Computed values

## SrNi2Ge2 (I4/mmm), (100) surface, 6.2 Å film
vdW-DF-C09 results
vacuum work function: 3.33 eV

## orthorhombic ZrP2 (No. 62), (010) slab, 7.0 Å slab
DFT-PBEsol results
vacuum work function: 4.48 eV

## orthorhombic NiGe (No. 62), (100) slab, 8.0 Å slab
DFT (LDA) results
vacuum work function: 4.65 eV

## WMoN2 (P3m1), (11-20) surface, 4.4 Å film
DFT-PBE results
vacuum work function: 3.37 eV

## orthorhombic Nb2CN (No. 44), (100) slab, 7.4 Å slab
DFT (r2SCAN) results
vacuum work function: 4.03 eV

## NbS2, sheet
DFT (r2SCAN) results
vacuum work function: 5.49 eV

## ZrWSi (Ima2), (010) surface, 12.5 Å film
WC results
vacuum work function: 3.47 eV

## monoclinic ordered Hf0.5Ti0.5Si (No. 11), (110) slab, 15.1 Å slab
DFT (r2SCAN) results
vacuum work function: 3.34 eV

## RhGe, (001)-oriented film, ~10 Å thick, outermost Ge replaced by Sb
PBEsol+SOC results
vacuum work function: 4.66 eV

## fcc Ca, (110) slab, 17.4 Å slab
DFT (r2SCAN) results
vacuum work function: 2.87 eV
measured: Ca (Fm-3m): work function = 2.87 eV (photoelectric)

## C11b Cr2Al (I4/mmm), (100) surface, 4.4 Å film
DFT-PBEsol results
remark: doubtful
vacuum work function: 4.08 eV

## C40 VSi2 (P6422), (0001) surface, 10.6 Å film
DFT (r2SCAN) results
remark: doubtful
vacuum work function: 4.09 eV
measured: VSi2 (P6222): work function = 3.2 eV (298 K)

## tetragonal Nb3B2 (No. 127), (100) slab, 12.4 Å slab
r²SCAN+rVV10 results
vacuum work function: 3.94 eV
measured: Nb3B2 (P4/mbm): work function = 3.35 eV (extrapolated to 0 K from linear high-temperature dependence)

## orthorhombic ordered Ta0.5Nb0.5Sb (No. 44), (010) slab, 9.3 Å slab
DFT-PBEsol results
vacuum work function: 4.61 eV

## AsPTe3, neutral Te_P in a sheet, supercell of 30 atoms
DFT (r2SCAN) results
vacuum work function: 3.96 eV

## cubic Ti (No. 225), (001) slab, 8.1 Å slab
DFT-PBE results
vacuum work function: 4.06 eV
measured: Ti (P63/mmc): work function = 4.17 eV (photoelectric)

## Cr, (001)-oriented film, ~10 Å thick, outermost Cr replaced by Co
DFT-PBEsol results
vacuum work function: 4.46 eV

## TiCl3, atomically thin sheet
DFT (LDA) results
vacuum work function: 5.37 eV

## tetragonal ZrGeTe (No. 129), (100) slab, 7.8 Å slab
DFT (LDA) results
remark: doubtful
vacuum work function: 4.55 eV

## tetragonal RhNiAl2 (No. 123), (110) slab, 4.1 Å slab
optB88-vdW results
vacuum work function: 4.68 eV

## monoclinic In2Al5 (No. 12), (100) slab, 4.5 Å slab
DFT-PBE results
vacuum work function: 3.93 eV

## rhombohedral Sb (R-3m), (10-11) surface, 10.8 Å film
DFT-PBE results
vacuum work function: 4.52 eV
measured: Sb (R-3m): work function = 4.7 eV

## orthorhombic TiW (No. 65), (010) slab, 4.5 Å slab
r²SCAN+rVV10 results
vacuum work function: 4.83 eV

## C54 TiSi2 (Fddd), (001) surface, 8.5 Å film
DFT-PBE results
vacuum work function: 3.71 eV
measured: TiSi2 (Fddd): work function = 3.95 eV

## rock salt TiN (No. 225), (001) slab, 8.5 Å slab
DFT-PBE results
vacuum work function: 2.78 eV
measured: TiN (Fm-3m): work function = 3.74 eV

## tetragonal YB4 (No. 127), (100) slab, 7.0 Å slab
DFT-PBE results
vacuum work function: 3.70 eV
measured: YB4 (phase not stated): work function = 3.45 eV (1890 K, effective work function, approximate, thermionic emission)

## orthorhombic PdNiGe (No. 31), (100) slab, 5.9 Å slab
DFT-PBEsol results
vacuum work function: 4.78 eV

## orthorhombic Ag3Sn (No. 59), (100) slab, 9.6 Å slab
DFT-PBE results
vacuum work function: 4.39 eV

## GaS, As_S in a sheet, biaxial strain ε∥ = +1.2%, As doping level 25%
AM05 results
remark: doubtful
vacuum work function: 5.42 eV

## C38-type MnAlGe, (001) slab, 5.8 Å slab
DFT-PBE results
vacuum work function: 4.54 eV

## VSSe (P63mc), sheet, 1 layer
PBE+D3(BJ) results
remark: doubtful
vacuum work function: 5.41 eV

## orthorhombic W2MoSi6 (No. 21), (001) slab, 6.6 Å slab
vdW-DF results
vacuum work function: 4.21 eV